DFT results

Within SevenNet-0 (machine-learned potential), tetragonal Sr2NbTiO6 (space group I4/m) is found to have a volume of 12.9 Å³/atom.
Within PBEsol+D3(BJ), In2SeS (space group P-3m1) (+0.5% biaxial strain in the (0001) plane) is found to have a volume of 26.5 Å³/atom.
orthorhombic FePdPtNi (space group Pmmm) was studied in PET-OMat-S (machine-learned potential), where its volume equals 13.6 Å³/atom.
Within CHGNet 0.3.0 (machine-learned potential), orthorhombic CuInAl (space group Amm2) (uniaxial strain ε = +1.5% along [100]) (remark: doubtful: it relaxed to a cell whose proportions differ from the given one's by over 8%) is found to have a volume of 17.6 Å³/atom.
Within r2SCAN, rhombohedral RuNi3GeSi3 (space group R3) is found to have a volume of 11.9 Å³/atom.
trigonal InGa2P2As (space group P3m1) was studied in PBEsol, where its volume equals 22.6 Å³/atom.
Within RPBE, trigonal Cu2AgSn2 (space group P3m1) is found to have a volume of 20.0 Å³/atom.
tetragonal Zn2SeTe (space group P-4m2) was studied in PBEsol, where its volume equals 25.0 Å³/atom.
Within PET-OMat-S (machine-learned potential), TaNb3C2N2 (space group Cm) (+2% uniaxial strain along [010]) is found to have a volume of 13.1 Å³/atom.
orthorhombic InGaSeTe (space group Fmmm) (uniaxial strain ε = +1.2% along [100]) was studied in SevenNet-0 (machine-learned potential), where its volume equals 29.7 Å³/atom.
Within SevenNet-l3i5 (machine-learned potential), WNbCSi (space group R3m) is found to have a volume of 13.6 Å³/atom.
Within PBEsol, hexagonal Ti12Zn2TlSn (space group P-6m2) is found to have a volume of 16.7 Å³/atom.